With GGA-PBEsol, we obtain for monoclinic LaY<sub>2</sub>Fe<sub>3</sub>Si<sub>6</sub> [C2/m, #12] a theoretical band gap of 0.00 eV. Calculations on rhombohedral Tl<sub>6</sub>MoO<sub>12</sub> [R-3, #148] with r²SCAN+rVV10 yield a ΔH<sub>f</sub> of -1.11 eV atom⁻¹.